DFT results

According to RPBE//rev-vdW-DF2, H transfer from adsorbed CpH to the Al-terminated NiAl(100) surface to leave adsorbed Cp has an activation barrier from the adsorbed reactant of 1.08 eV and an energy of the transition state relative to the gas-phase reactant of -0.52 eV.
According to HSE06 ΔSCF, an O atom (bonded to 1 H at 0.98 Å and 2 Hf at 2.17 to 2.26 Å; bonded to the added H; 2.1 Å into the amorphous HfO2 from the interface) at interstitial H (charge +1; 1.9 Å into the amorphous HfO2 from the interface) in a stack of amorphous HfO2 on an amorphous Al2O3 substrate (remark: atoms' shifts narrowly missed their lab check; one small model of the interface; includes a wider rearrangement of the stack) has a core-level O 1s binding-energy shift (relative to the mean line inside the amorphous HfO2 without the defect) of 1.73 eV.
At the r2SCAN level, a Zn atom (bonded to 4 O and 1 H; to 4 O without the defect; 1.95 Å from the defect) at an O vacancy with one H 2.6 Å away (charge -1; as H on metal; the missing O was bonded to 1 Ga and 2 Zn; the metals nearest to the vacant site are Zn at 1.4 Å, Zn at 1.5 Å, Zn at 1.8 Å, Ga at 2.5 Å and Zn at 2.9 Å) in amorphous Ga-Zn oxide (Ga:Zn = 1:5) (remark: not checked against measurements; a learned potential made the glass; it may ionize in a larger cell; metals trap two of the electrons, and in HSE06 such forms are almost never as stable as charge +1; without the cell's charged background, about 0.2 eV higher per unit of positive charge; with the core hole its sign may differ) shows an initial-state Zn 1s binding-energy shift (relative to its element's mean in the defect-free film) of -0.10 eV and an initial-state Zn 1s binding-energy shift (relative to the same atom without the defect) of 0.07 eV.
At the HSE06 level, a Si dangling bond (backed by two Si and one Ge, a model of the Pb1 centre) with added O near the interface of SiO2/Si0.75Ge0.25(001) interface with the Si0.75Ge0.25 strained to Si (1.0 Å from interface 1 on the Si0.75Ge0.25 side) (remark: one site in one model; the passivant also bonds to other atoms; its rebonding leaves an atom further out short of a bond; its depth differs with its charge) shows a net spin moment (charge state 0) of 1 μB, a length of the O atom's shortest bond, to Si (charge state 0) of 1.634 Å, an intrinsic atomic orbital (IAO) charge of the O atom (charge state 0) of -0.89 e and a largest Hirshfeld spin of one atom, on Ge (charge state 0) of 0.52 μB.
At the HSE06 on r2SCAN geometries level, an In atom (bonded to 5 O; 2.54 Å from the defect) at interstitial H (charge +1; as a hydroxyl; nearest metals Ga at 2.3 Å, In at 2.5 Å, Ga at 2.8 Å, In at 2.9 Å and Zn at 3.0 Å) in amorphous In-Ga-Zn oxide (In:Ga:Zn = 5:1:3) (remark: such values missed their lab check, which had only other elements; a learned potential made the glass; includes a lasting rearrangement of the glass) shows a quadrupole coupling C_Q of ¹¹⁵In of 222 MHz.
At the r2SCAN level, a vacant O site in zircon-type ZrSiO4 (spin magnetic moments of 0 and 1 μB in charge states 0 and -1, respectively) (remark: such values missed their lab check) shows a relaxation energy (charge 0, from the geometry of charge -1) of 0.72 eV, a Huang Rhys factor (charge 0, from the geometry of charge -1) of 14, an effective phonon energy (charge 0, along the 0/-1 configuration coordinate) of 38 meV, an effective phonon energy (charge -1, along the 0/-1 configuration coordinate) of 32 meV and an emission width at 0 K (hole capture at charge -1) of 0.51 eV.
At the PBEsol level, the band of the Si-O stretch of O bonded to Hf and Si (mixed with the Hf-O stretch of O bonded to Hf and Si; one mode per cell) at the reacting site before the step O-HfCl3* + MeNH2 → O-HfCl2(NHMe)* + HCl (earlier: HfCl4 binds at O-H and loses Cl as HCl) on hydroxylated α-cristobalite SiO2(101) (single silanols, 4.9 OH/nm²) (1.6 nm² surface cell) (remark: such values missed their lab check in r2SCAN+rVV10) shows a harmonic wavenumber of 1010 cm-1.
According to PBEsol, the Cl interstitial in hexagonal intermetallic Al3Y [P63/mmc, #194] (remark: not checked against measurements) has a formation energy relative to that of Cl's most stable site (extreme Al-rich limit, where a native defect costs no energy) of 0.53 eV.